Q: What does rev-vdW-DF2 give for AsH3 adsorbed on a bare NiAl(110) slab (molecular adsorption, coverage 1.08 nm⁻²) (remark: at best metastable, as a reacted form is lower in r2SCAN+rVV10)?
A: The shortest adsorbate–surface As–Ni distance is 2.34 angstrom.